Computed values

## Co₃S₄ in Fd3̄m
DFT (r2SCAN) results
lattice constant a: 9.253 Å
experiment: a = 9.41 Å (linnaeite, spinel type)

## AuCu₂(112̄0) slab in P3̄m1, 6.8 Å slab
DFT (LDA) results
surface energy: 1.60 J/m²